Simulation summary

tetragonal Ge1 In2 S1 (I-42d, No. 122) by HSE06+D3 => calculated least direct gap 0.81 eV, density 5.19 g/cm³, energy above competing phases 74 meV/atom
trigonal I1 K1 Ni1 O6 (P312, No. 149), temperature: 300, grain: 50 by Boltzmann equation in PBEsol => mean lattice thermal conductivity at 300 K by the Boltzmann equation in PBEsol 7.48 W/(m K), lattice thermal conductivity in its worst direction at 300 K by the Boltzmann equation in PBEsol 1.26 W/(m K), ratio of the best direction's lattice thermal conductivity to the worst's at 300 K by the Boltzmann equation in PBEsol 8.39, mean width of the phonons, as a share of their frequency, at 300 K by the Boltzmann equation in PBEsol 1.10 %, share of the lattice thermal conductivity that is tunnelling between modes at 300 K by the Boltzmann equation in PBEsol 1.80 %, mean lattice thermal conductivity in grains of 50 nm at 300 K by the Boltzmann equation in PBEsol 4.71 W/(m K)
chalcopyrite LiInTe2 (I-42d, No. 122), (1 0 1) facet by r2SCAN meta-GGA => surface energy 0.4 J/m2
monoclinic Cd4 Ge1 Se6 (Cc, No. 9) by r2SCAN's bands fitted to HSE06's (with spin-orbit coupling) => band gap of the bands used, in HSE06 with spin-orbit coupling 1.59 eV
Cd2ScSbO6 (P21/c) by r2SCAN meta-GGA => shear modulus 85 GPa, Young's modulus 220 GPa
WOI2Br (C2/m), (001) surface by r2SCAN meta-GGA => surface energy 0.0 J/m2
orthorhombic Ca1 Mn1 Na1 O4 (Cmcm, No. 63) by r2SCAN+U => shear modulus 35 GPa, Young's modulus 92 GPa
CaSn2O3 (Pnma) by r2SCAN+rVV10 => shear modulus 19 GPa, Young's modulus 48 GPa
monoclinic Al1 Ga3 N4 (Pm, No. 6), (0 1 3) facet by r2SCAN meta-GGA => surface energy 2.1 J/m2
monoclinic Ag1 O4 Se1 (C2/c, No. 15) by HSE06 hybrid DFT => calculated band gap 1.9 eV
rhombohedral Co3 Y1 (R-3m, No. 166), (01-12) facet by r2SCAN meta-GGA => work function 3.5 eV
Bi2Ga2Al2O9 (Pbam) by a calculation of effective masses (r2SCAN on HSE06's structure, without spin-orbit coupling) => distance from the electrons' edge to the other spin's 0.00 eV, electrons' distance to the next band at their edge 1.21 eV, holes' least distance to the next band, among the states near their edge 0.00 eV, hole mass in the lightest direction 1.20 mₑ, hole mass in the heaviest direction 5.78 mₑ, distance from the holes' edge to the other spin's 0.00 eV
tetragonal Ag2 Cd1 Ge1 Te4 (I-4, No. 82), (2 1 3) facet by r2SCAN+rVV10 (remark: may be polar) => surface energy 0.5 J/m2
spiroffite (Mn2Te3O8) by r2SCAN+DMFT at 600 K with no U on the anions => photon energy at which an insulator's absorption reaches 5 per μm by DMFT 2.7 eV, solar absorptance of an insulator's 200 nm film by DMFT 17 %, absorption coefficient at 633 nm by DMFT 0.0 per μm, reflectance at 633 nm by DMFT 15 %, gap of the paramagnet in DMFT's optics 2.0 eV
monoclinic As7 Ge4 In1 Rb2 (P2_1/m, No. 11) by r2SCAN+rVV10 => bulk modulus 27 GPa
Ga2SiTe (I-42d) by r2SCAN meta-GGA => electronic permittivity by r2SCAN 12.30
tetragonal Ag1 Al5 Se8 (P-42m, No. 111) by r2SCAN meta-GGA => calculated least direct gap 2.10 eV
LiTaIr2 (Fm-3m), no spin by r2SCAN meta-GGA => density 16.62 g/cm³, cohesive energy 6.62 eV/atom, states at Fermi level 0.054 per eV per atom
orthorhombic Ca3 O1 Sb2 (Cmcm, No. 63) by r2SCAN+rVV10 => shear modulus 29 GPa, Young's modulus 72 GPa
pyrochlore Cd2Sb2O7 by HSE06 hybrid DFT => static dielectric constant 14
La3V2N6 (I4/mmm) by r2SCAN meta-GGA => shear modulus 87 GPa, Young's modulus 222 GPa
Th4ZnGa3 (Imm2) by r2SCAN, with independent particles => film's extinction coefficient k at 193 nm 2.16, film's refractive index n at 193 nm 1.68, thickness for an optical density of 3 at 193 nm 50 nm
Gd3YO6 (Ia-3) by HSE06 hybrid DFT => calculated least direct gap 5.32 eV, calculated band gap with spin-orbit coupling 5.25 eV
hexagonal Co1 Ga1 Hf1 (P-62m, No. 189) by r2SCAN meta-GGA => shear modulus 80 GPa, Young's modulus 204 GPa